formula, symmetry, system, theory, remark, result
gas-phase reaction Al(CH3CH(CH2)CH3)2(N(CH3)2) → Al(CH3CH(CH2)CH3)(CH3CHCH2)(N(CH3)2) + CH3, -, -, optB88-vdW//PBE0-D3(BJ), not checked against measurements, 298 K enthalpy of reaction 310.1 kJ/mol
"hydroxylated monoclinic ZrO2(-111), with 4.5 bridging OH per nm²", -, "reaction C4H12NOSi* + H2O → C4H13NOSi + OH* at a full inhibitor layer of bis(dimethylamino)dimethylsilane (bound by SiMe2(NMe2)2 + H* → SiC4H12N* + C2H7N; 2.3 per nm²), 1.33 nm² cell", rev-vdW-DF2//r²SCAN+rVV10, r2SCAN+rVV10 missed its lab check on layers' densities and losses, "reaction energy to the adsorbed products, relative to the separated reactants -0.25 eV; ΔE, separated reactants → separated products 1.00 eV; desorption energy E_des of the gas-phase product 1.25 eV"
amorphous Al2O3 film surface with an areal OH density of 7.2/nm², -, "reaction C3H7Cl2Si* + H* → C3H8 + Cl2Si* at a full inhibitor layer of trichloro(propyl)silane (bound by Si(nPr)Cl3 + H* → SiC3H7Cl2* + HCl; 2.7 per nm²), in-plane cell area 1.11 nm²", HSE06-D3(BJ)//r²SCAN+rVV10, r2SCAN+rVV10 missed its lab check on layers' densities and losses; a lower path may exist; one patch of a glass that a learned potential made; the saddle may be that of another motion; the slab has a lower form, ΔE‡ 2.46 eV
wurtzite ZnO, P63mc, "Sn on Zn's site next to a vacancy of Zn, charge +2, spin 1, about Cs symmetry, nucleus: O with 4 Zn at 1.95 to 1.99 Å, 3.0 Å from the atom with the most spin, mean of 2 alike", r²SCAN on HSE06 geometries, -, nuclear quadrupole coupling constant of ¹⁷O -0.77 MHz; net unpaired spin inside the atomic Voronoi polyhedron 0.056 electrons
clean Ir(111) surface, -, "C atom (bonded to 3 H and N; one of 3 alike) of intact adsorbed NMe3, adsorbate coverage of 0.98 per nm²", r²SCAN ΔSCF on r²SCAN+rVV10 geometries, "its lab check passed, but had no case like this", C 1s core-electron binding energy (CEBE) from EF on a scale anchored to one measured line 285.26 eV
α-quartz SiO2(10-10) with 7.6 vicinal silanols per nm², -, "recoil ejection of OH from the surface, 7.778 eV center-of-mass recoil of OH along the outward normal, with its O atom 0.01 Å below the highest atom and 1 O-Si bond to the substrate, cell area 1.31 nm², T = 0 K, one trajectory", r²SCAN molecular dynamics, -, restoring force on OH at 5.97 fs 4.73 eV/Å; restoring force on OH at 13.09 fs 4.06 eV/Å; restoring force on OH at 21.87 fs 2.45 eV/Å; restoring force on OH at 33.87 fs 1.11 eV/Å; restoring force on OH at 48.87 fs 0.50 eV/Å; restoring force on OH at 66.87 fs 0.19 eV/Å
AlRh, "Pm-3m, #221", Al_Rh center, r²SCAN + dilute-defect thermodynamics with r²SCAN vibrations, not checked against measurements, "log10 ceq (per lattice site) at 400 °C, stoichiometric composition -22.3; log10 of the equilibrium defect concentration per lattice site at 400 °C with 0.2 at.% excess Al -11.7; log10 of the equilibrium defect concentration per lattice site at 400 °C with 0.2 at.% excess Rh -33.0"
monoclinic HfO2, P21/c, "interstitial C, net spin 1 μB at charge +3 and 0 μB at charge +2, in a metastable form at charge +2", HSE, one charge is never the lowest (negative U), configuration coordinate displacement ΔQ for the +3/+2 transition 3.28 amu^½ Å; maximum displacement of any atom between the q = +3 and q = +2 geometries 0.31 Å